Simulation summary

Q: What does HSE06 give for substitutional In on the Mg site (InMg) in magnesium aluminium oxide spinel (remark: this method missed its lab check)?
A: The highest stable defect charge state is 1 e and the lower limit of the stable charge states is -1 e.

Q: What does HSE06 give for substitutional Bi on the Te site (BiTe) in 2H-molybdenum(IV) telluride (space group P6₃/mmc) (remark: not checked against measurements)?
A: The highest stable defect charge state is 0.00 e and the lower limit of the stable charge states is -1 e.

Task: estimate the HSE06 result for substitutional Sb on the Dy site (SbDy) in bixbyite dysprosium sesquioxide (on the 8a site with 6 O neighbours at a mean 2.28 Å).
Answer: highest stable defect charge state 2 e and lower limit of the stable charge states -2 e

Task: estimate the DD-RSH-CAM result for substitutional Ti on the Mo site (TiMo) in 2H-moly disulfide (remark: this method missed its lab check).
Answer: highest stable defect charge state 0.00 e and lower limit of the stable charge states -2 e

Q: What does DD-RSH-CAM give for an As interstitial (Asᵢ) in 2H-tungsten(IV) selenide (space group P6₃/mmc) (remark: a charge may not be stable; a lower state may be missing; this method missed its lab check)?
A: The highest stable defect charge state is 2 e.

Task: estimate the r2SCAN with HSE06 band edges result for a Ru interstitial (Ruᵢ) in cubic perovskite strontium titanium trioxide (remark: a lower state may be missing; a further charge may be stable).
Answer: highest stable defect charge state 4 e and lower limit of the stable charge states 0.00 e

Task: estimate the r2SCAN with HSE06 band edges result for substitutional Ni on the Ge site (NiGe) in zinc-blende Ge₀.₅Si₀.₅ (space group F-43m) (remark: a further charge may be stable; this method missed its lab check).
Answer: highest stable defect charge state 0.00 e

Task: estimate the r2SCAN+rVV10 with HSE06 band edges result for C on S's site in wurtzite CdS (space group P63mc) (remark: a further charge may be stable).
Answer: highest stable defect charge state 3 e

Task: estimate the HSE06 result for Er on Sn's site in α-SnO (space group P4/nmm) (remark: a further charge may be stable; this method missed its lab check).
Answer: highest stable defect charge state 1 e and lower limit of the stable charge states 0.00 e

Q: What does HSE06 give for a Mo interstitial (Moᵢ) in diamond (carbon) (remark: a lower state may be missing; this method missed its lab check)?
A: The highest stable defect charge state is 1 e and the lower limit of the stable charge states is -1 e.

Task: estimate the r2SCAN with HSE06 band edges result for substitutional B on the Ga site (BGa) in ordered Ga₀.₁₂₅Al₀.₈₇₅N (space group Cm) (an ordered alloy) (remark: a charge may not be stable).
Answer: highest stable defect charge state 1 e and lower limit of the stable charge states 0.00 e

Q: What does DD-RSH-CAM give for a Cu interstitial (Cuᵢ) in α-aluminium trifluoride (space group R-3c) (remark: a lower state may be missing; the carriers may be the host's own; a charge may not be stable; a further charge may be stable; this method missed its lab check)?
A: The highest stable defect charge state is 3 e.

Q: What does DD-RSH-CAM give for substitutional Ge on the Ti site (GeTi) in anatase titanium(IV) oxide (remark: the carriers may be the host's own; a charge may not be stable)?
A: The highest stable defect charge state is 2 e.

Q: What does DD-RSH-CAM give for a N interstitial (Nᵢ) in alpha-quartz silicon(IV) oxide (space group P3₂21) (remark: a lower state may be missing; a further charge may be stable; the carriers may be the host's own; a charge may not be stable; this method missed its lab check)?
A: The highest stable defect charge state is 3 e.

Q: What does r2SCAN with HSE06 band edges give for substitutional Pt on the In site (PtIn) in IGZO (space group R3m) (remark: a further charge may be stable)?
A: The highest stable defect charge state is 1 e and the lower limit of the stable charge states is 0.00 e.

Task: estimate the DD-RSH-CAM result for substitutional Ru on the Zn site (RuZn) in zinc telluride (remark: a charge may not be stable).
Answer: highest stable defect charge state 2 e